Simulation summary

[DFT-PBEsol] H2NbSc [Pmmm]: enthalpy of formation = -0.43 eV per atom
[DFT (LDA)] IrAuZn2Ge2 [R3m] (remark: doubtful: it includes the strain energy of another functional's geometry): enthalpy of formation = -0.12 eV per atom
[PBE+D3(BJ)] Mo2S8VW [P3m1]: enthalpy of formation = -0.99 eV per atom
[DFT-r2SCAN] HfO4Sn [Cmmm] (remark: doubtful: it includes the strain energy of another functional's geometry): enthalpy of formation = -2.89 eV per atom
[r2SCAN+rVV10] Ge2BiGaTe5 [P3m1]: enthalpy of formation = -0.13 eV per atom
[DFT-PBE] TlCrTe2 [P4/mmm] (remark: doubtful: it includes the strain energy of another functional's geometry): enthalpy of formation = 0.28 eV per atom
[DFT-PBE] Hg6SSeTe4 [C222]: enthalpy of formation = -0.15 eV per atom
[DFT-PBEsol] Hf2S10V2Zr [R3m]: enthalpy of formation = -1.01 eV per atom
[SevenNet-0 (machine-learned potential)] BiCuS2 [R-3m]: enthalpy of formation = -0.16 eV per atom; vs measured: BiCuS2 (Pnma): formation enthalpy = -0.3581 eV/atom (298 K, EMF)
[PET-OMAD-S (machine-learned potential)] Ge2Ga2S5 [P-3m1] (remark: doubtful: it includes the strain energy of another functional's geometry): enthalpy of formation = -0.44 eV per atom
[MACE-MPA-0 (machine-learned potential)] O2SnZn [P4mm] (remark: doubtful: it includes the strain energy of another functional's geometry): enthalpy of formation = -1.24 eV per atom
[DFT (LDA)] AsB2InSb2 [I-4m2]: enthalpy of formation = 0.31 eV per atom